First-principles data

| Crystal | Case | Theory | Remark | Harmonic normal-mode frequency [cm⁻¹] |
|---|---|---|---|---|
| α-cristobalite SiO2(101) with 4.9 single silanols per nm² | band of the Ge-O stretch of OH bonded to Ge (mixed with the Ge-O stretch of O bonded to Ge and Hf; the higher in wavenumber of 2 such; one mode per cell) at the reacting site after the step Ge-O-H* + Hf(NMe2)4 → Ge-O-Hf(NMe2)3* + HNMe2 (earlier: GeCl4 binds at O-H and loses Cl as HCl, then H2O replaces the grafted group's Cl with OH, releasing HCl (three times)), 1.6 nm² cell | rev-vdW-DF2 | such values missed their lab check in r2SCAN+rVV10; the product may have lower forms | 723 |